compound & symmetry & theory & result \\
\hline
Rb2PtICl3 & Amm2 & a thermal average over PBEsol's bands (fitted to HSE06's, with spin-orbit coupling) & hole transport effective mass m*$_{σ}$ from HSE06 bands 2.787 m_e \\
cubic Rb$_{2}$AgBiF$_{6}$ (rubidium silver bismuth fluoride) & No. 225 & HSE06 & theoretical minimum vertical gap between the valence and conduction bands 4.88 eV \\